{"formula": "ligand loss from Mo((CH₃)₃CN)2* to give Mo((CH₃)₃CN)* and (CH₃)₃CN* on Mo(110)", "xc": "rev-vdW-DF2", "remark": "this method missed its lab check; a ligand is bound by another atom than usual; the saddle is mainly another motion than the bond's breaking", "reaction barrier measured from the adsorbed reactant [eV]": 0.50}
{"formula": "reaction H2* → 2 H* on Ru(0001) precovered with 1.3 chd per nm²", "case": "1.59 nm² cell, chd: 1,3-cyclohexadiene", "xc": "rev-vdW-DF2", "remark": "this method missed its lab check on clean surfaces' barriers; the search may have missed a lower arrangement of the layer", "reaction barrier measured from the adsorbed reactant [eV]": 0.07, "Ea,rev (from separately adsorbed products) [eV]": 0.80, "transition-state energy relative to the gas-phase reactant [eV]": -0.40}